[r²SCAN] Mg-Cu-Zn compound MgCu₂Zn₄ (#139): a = 6.363 Å, c = 4.909 Å, density ρ = 6.900 g/cc, mean nearest-neighbor separation = 2.515 Å, shortest nearest-neighbor distance = 2.455 Å
[rVV10] MnPt₃O₈ (manganese platinum oxide) (#166), atomically thin sheet, 1L (remark: not the ground state): cleaving energy = 0.45 J/m²